Formula & Symmetry & Functional & Result \\
\hline
AgLa2H2 & I4/mmm & r²SCAN+D3 & volumetric mass density 6.46 g/cc; signed distance to the hull of all other phases (positive above) 33 meV/atom; DOS at EF 0.76 per eV per atom \\
Fe3NiP4 & Pm & r2SCAN & volumetric mass density 6.30 g/cc; signed distance to the hull of all other phases (positive above) 32 meV/atom; atomization energy per atom 4.45 eV per atom; DOS at EF 0.26 per eV per atom \\
ScNiSi3 & Cmmm & PBE & K0 126 GPa \\
MnCo2F6 & Immm & r²SCAN+rVV10 & modulus of elasticity in shear 47 GPa; modulus of elasticity in tension 126 GPa \\